{"compound": "ScPr2Cs3Se6", "space_group": "C2/m, no. 12", "method": "r2SCAN+rVV10 shifted to the HSE06 gap", "index of refraction at 589 nm for light polarized perpendicular to the ab-plane": 2.41, "n (E ∥ b, λ = 589 nm)": 2.56, "index of refraction along a at a wavelength of 589 nm": 2.56}
{"compound": "ReTl2KF8", "space_group": "P2/m, no. 10", "method": "r2SCAN shifted to the HSE06 gap", "principal refractive index at 589 nm (32° from a)": 1.62, "n (E ∥ b, λ = 589 nm)": 1.76, "n (λ = 589 nm, E at 36° to c)": 2.31}
{"compound": "KRbS", "space_group": "Pnma, no. 62", "method": "r2SCAN+rVV10 shifted to the HSE06 gap", "index of refraction along a at a wavelength of 589 nm": 1.91, "n (E ∥ b, λ = 589 nm)": 1.90, "n_c(589 nm)": 1.92}
{"compound": "Cs2SrC2O6", "space_group": "R-3m, no. 166", "method": "r2SCAN shifted to the HSE06 gap", "n_⊥c (λ = 589 nm)": 1.69, "n_c(589 nm)": 1.55}
{"compound": "cerium fluorocarbonate (Ce(CO3)F)", "space_group": "P-62c, no. 190", "expt.": "refractive index 1.717 (bastnaesite, at 589 nm, in the basal plane), refractive index 1.815 (bastnaesite, at 589 nm, along c, natural mineral, Ce partly replaced by other rare earths)", "method": "r2SCAN+U shifted to the HSE06 gap", "n_⊥c (λ = 589 nm)": 1.69, "n_c(589 nm)": 1.76}
{"compound": "Er2BaSi3O10", "space_group": "P2_1/m, no. 11", "method": "r2SCAN shifted to the HSE06 gap", "n (E ∥ b, λ = 589 nm)": 1.72, "n (λ = 589 nm, E at 43° to c)": 1.73, "principal refractive index at 589 nm (26° from a)": 1.74}
{"compound": "YBiO4", "space_group": "P2/c", "method": "r2SCAN shifted to the HSE06 gap", "n (E ∥ b, λ = 589 nm)": 2.39, "n_c(589 nm)": 2.41, "index of refraction for 589 nm light polarized perpendicular to the bc-plane": 2.53}
{"compound": "Li2AgBiCl6", "space_group": "R3", "method": "r2SCAN shifted to the HSE06 gap with spin–orbit coupling", "n_⊥c (λ = 589 nm)": 2.08, "n_c(589 nm)": 2.05}
{"compound": "CdHgS2", "space_group": "Pna2_1, no. 33", "method": "r2SCAN+rVV10 shifted to the HSE06 gap", "index of refraction along a at a wavelength of 589 nm": 2.64, "n (E ∥ b, λ = 589 nm)": 2.65, "n_c(589 nm)": 2.68}
{"compound": "La438 (La4Ni3O8)", "space_group": "I4/mmm, no. 139", "method": "r2SCAN+U shifted to the HSE06 gap", "n_⊥c (λ = 589 nm)": 2.54, "n_c(589 nm)": 0.01}
{"compound": "La2FeInO6", "space_group": "P21/c", "method": "r2SCAN+U shifted to the HSE06 gap", "refractive index at 589 nm nearly normal to the ab plane": 2.15, "refractive index at 589 nm for light polarized at 24° to b": 2.18, "principal refractive index at 589 nm (24° from a)": 2.19}
{"compound": "Mg2PSe", "space_group": "R3m", "method": "r2SCAN shifted to the HSE06 gap", "n_⊥c (λ = 589 nm)": 2.77, "n_c(589 nm)": 3.16}
{"compound": "NbBaK5P4", "space_group": "Cc, no. 9", "method": "r2SCAN+rVV10 shifted to the HSE06 gap", "n (λ = 589 nm, E at 18° to c)": 3.02, "n (E ∥ b, λ = 589 nm)": 3.06, "principal refractive index at 589 nm (19° from a)": 3.23}
{"compound": "V13BaO18", "space_group": "P-1, no. 2", "method": "r2SCAN+U shifted to the HSE06 gap", "n (λ = 589 nm, E at 16° to c)": 2.29, "principal refractive index at 589 nm (33° from a)": 2.31, "refractive index at 589 nm for light polarized at 54° to b": 2.26}
{"compound": "Cs3P7", "space_group": "P4_1, no. 76", "method": "r2SCAN+rVV10 shifted to the HSE06 gap", "n_⊥c (λ = 589 nm)": 2.44, "n_c(589 nm)": 2.43}
{"compound": "LaTeF", "space_group": "P4/nmm", "method": "r2SCAN shifted to the HSE06 gap with spin–orbit coupling", "n_⊥c (λ = 589 nm)": 3.18, "n_c(589 nm)": 2.91}